| crystal | case | theory | remark | thickness t between the top and bottom planes of atoms [angstrom] | height of the middle anion above the metals' mean [angstrom] | P_2D (out of plane, positive upward) [pC/m] | electrostatic potential offset of the upper vacuum from the lower vacuum [V] |
|---|---|---|---|---|---|---|---|
| an α-In2Se3-type monolayer of GaInSe2Te (Se-Ga-Te-In-Se from the bottom) | relaxed from a polar start, fourfold metal below and sixfold above | r2SCAN+rVV10 | not checked against measurements; rough, as the gap is nearly or fully closed; another form is lower than the polar one | 6.82 | 0.309 | -9.74 | -1.100 |